Computed values

formula, symmetry, theory, interband ε2 at 3 eV, interband ε2 at 5 eV
BaZnGa2 intermetallic, R-3m, r²SCAN, 15, 5.0